Calculated properties

| formula | space group | case | method | remark | result |
|---|---|---|---|---|---|
| removal of one hydrogen atom from an isolated TiH2F molecule to leave TiHF | - | - | r2SCAN-D4//ωB97X-D3(BJ) | not checked against measurements | BDE at 0 K 2.65 eV |
| tungsten carbide (WC) | P-6m2 | Cu_W | PBEsol on r2SCAN geometries | not checked against measurements | solution energy of Cu relative to bulk Cu and bulk W 4.66 eV |
| Si28B24N54C8H10 model of amorphous SiBCN with 8 at.% hydrogen | - | reaction B-N + H2 → B-H + H-N of one molecule with one B-N bond, at one 1.49 Å bond picked as typical, with the attacked B bonded to 2 N and 1 C, and the leaving N to 1 B and 2 Si at angles of 104° and 129° to the bond | PBE0-D3(BJ) on r2SCAN+rVV10 geometries | barely checked against measurements; the glass is a bond-switching model; other bonds change too; this glass's gap and easiest reactions may be those of defects; probably about 0.2 eV too low, to judge by coupled cluster on molecules | energy of the transition state with respect to the separated reactants (free molecule and glass) 1.68 eV; barrier height from the molecule's lowest-energy configuration adjacent to the bond 1.86 eV |
| bare TiN(100) slab | - | HfCl4 adsorbed on a full inhibitor layer of pyridine (bound by pyridine → C5H4N* + ½ H2; 4.5 per nm²), less one molecule per cell,, 1.78 nm² cell | transition-state theory on rev-vdW-DF2//r2SCAN+rVV10 | not checked against measurements; with estimated vibrations | k_B T² d ln k_des/dT for molecular desorption at 250 °C 0.67 eV; log10 k_des (k_des in s⁻¹) for desorption of the intact molecule at 150 °C 10.0; log10 k_des (k_des in s⁻¹) for desorption of the intact molecule at 250 °C 11.5; log10 k_des (k_des in s⁻¹) for desorption of the intact molecule at 350 °C 12.5 |
| amorphous In-Ga-Zn-O (In:Ga:Zn = 1:1:4) | - | metal with a share of the trapped electrons at an O vacancy (charge 0) | LAK on r2SCAN geometries | such values missed their lab check; a learned potential made the glass; some sites include a lasting rearrangement of the glass | absolute ⁷¹Ga C_Q (mean of 8 sites where that metal is Ga) 18.8 MHz; ⁷¹Ga nuclear quadrupole coupling constant C_Q (smallest absolute value, 8 sites with Ga in that position) 9.0 MHz; highest gallium-71 quadrupolar coupling magnitude C_Q across 8 sites where the atom is gallium 34.8 MHz; 1σ scatter in the magnitude of C_Q(⁷¹Ga) over 8 sites occupied by Ga 8.5 MHz |
| Nb(CH3)2Cl3···Al(CH3)Cl2 product complex formed by gas-phase ligand exchange between Nb(CH3)3Cl2 and AlCl3 | - | singlet | ωB97X-D3(BJ) | - | entropy with respect to the infinitely separated reactants (298 K, 1 bar) -161.4 J/(mol K); niobium–chlorine interatomic distance for the additional bond joining the reactants 2.58 Å; Mayer bond index of the additional Nb–Cl bond joining the two reactants 0.55; chlorine–aluminum interatomic distance for the additional bond joining the reactants 2.24 Å; Mayer bond index of the additional Cl–Al bond joining the two reactants 0.68; sum of Hirshfeld atomic charges Σq over the fragment from reactant 1 0.10 e |
| iridium (Ir) | Fm-3m | randomly distributed N interstitials, 12.0 per 100 lattice sites, atoms at rest, averaged over directions | PBEsol + Kubo-Greenwood | not checked against measurements | ρ_res 46.7 μΩ cm; specific residual resistivity of the defects ρ_0/c 3.9 μΩ cm per % of sites |
| (112) slab of tetragonal MoSi2 with one S atom substituted at the Mo site 1.1 Å below its Si-terminated surface | - | S relaxes off the site | rev-vdW-DF2 | metastable, as the impurity lies lower away from the site | S z-coordinate relative to the top atoms of the clean slab (positive towards vacuum) 0.91 Å; shift of S from its lattice site 2.38 Å; closest sulfur–silicon contact distance 2.16 Å; q_Bader(S) -1.10 e; largest atomic displacement in the host lattice 0.80 Å |
| gaseous RuS2 | - | name: ruthenium disulfide | CCSD(T)//ωB97X-D3(BJ) | not checked against measurements; a ground state's spin is unsure | electron affinity (vertical) 2.23 eV; adiabatic electron affinity 2.46 eV; negative-ion vertical detachment energy 2.79 eV |
| unsupported 6-cation-layer ZrO2 (001) slab cleaved from the centrosymmetric orthorhombic Pbcn phase | - | indexed on a 5.0 × 5.6 × 5.2 Å cell, with 1 H2O taken up on each face per 28 Å² cell | r2SCAN+rVV10 | not checked against measurements; the Pbcn crystal isn't quite a minimum; it may have no barrier to the lower form; sensitive to the arrangement of H; only metastable; the k-mesh can miss a band edge | E_vac − E_VBM averaged over both surfaces 6.59 eV; electron affinity χ (two-surface average) 2.19 eV; calculated band gap (counting any surface states) 4.40 eV |
| NiCl2(10-14) surface | - | reaction Ni* + Cl* + C2H6(g) → Ni(C2H5)* + HCl(g) at a top Ni atom (originally bonded to 5 Cl), 1.44 nm² cell | rev-vdW-DF2//r2SCAN+rVV10 | not checked against measurements; another spin state is close in energy; its electronic state is in doubt | reaction energy of the ligand's uptake 2.02 eV |
| amorphous HfO2 with 6.7 OH/nm² | - | reaction [C2H5O]* + HfCp(NMe2)3 → NMe2* + [C2H5O]Hf(C5H5)(NMe2)2 (HfCp(NMe2)3 = (cyclopentadienyl)tris(dimethylamido)hafnium) at a full inhibitor layer of ethanol (bound by EtOH + OH* → C2H5O* + H2O; 5.9 per nm²), less one molecule per cell,, 1.19 nm² cell, gas at 10 Pa | transition-state theory on rev-vdW-DF2//r2SCAN+rVV10 | not checked against measurements; a higher saddle may lie on the way; from a constrained structure, not a true saddle; in the adsorbed product the ligand only bridges to the surface; one patch of a glass that a learned potential made; other bonds change too; the constraint may raise the top; the separated products may be too high; with estimated vibrations | log10 of the net turnover frequency in s⁻¹ at 150 °C, neglecting competing reactions -36.5; log10 of the net turnover frequency in s⁻¹ at 250 °C, neglecting competing reactions -30.9; log10 of the net turnover frequency in s⁻¹ at 350 °C, neglecting competing reactions -27.1 |
| lutetium-doped wurtzite Al0.67Sc0.33N (2.08% of cation sites) | - | stress-free, one quasi-random Al31Sc16LuN48 cell | HSE06 on r2SCAN+rVV10 geometries | this method missed its lab check | calculated band gap (counting any defect levels) 4.59 eV |
| gaseous MoCpH(CO)2⁺ | - | doublet, cation of: dicarbonyl(cyclopentadienyl)hydridomolybdenum | ωB97X-D3(BJ) | - | shortest centre–ligand Mo–C bond distance 2.064 Å; largest Mo–C separation between centre and ligand 2.318 Å; center–ligand internuclear distance R(Mo–H) 1.658 Å; C–Mo–C angle 93 deg; C–Mo–Cp(centroid) angle 130 deg; θ_C-Mo-H 71 deg |
| niobium arsenide (NbAs) | I41md | freestanding 1.77 nm thick membrane with (001) surface orientation, made, 12 atomic layers, unlike faces with the top one Nb-terminated, with 8.3 N atoms/nm² adsorbed in an ordered layer on the top face, 300 K, current along the less conductive in-plane <100> axis | DFT (r2SCAN) | not checked against measurements; for the clean film: magnetic here, unlike the bulk, perhaps spuriously | ballistic conductance ratio G/G_clean (same crystallographic direction) 1.15 |
| decomposition of adsorbed SiHCH2CHCH2 to adsorbed CH2CHCH2 and adsorbed SiH on Ni/Si-terminated NiSi(111) | - | - | harmonic transition-state theory on r2SCAN+rVV10//rev-vdW-DF2 | the same calculation in rev-vdW-DF2 missed its lab check on barriers | log10(k_rev/s⁻¹) at 300 °C, per site at unit coverages -3.4 |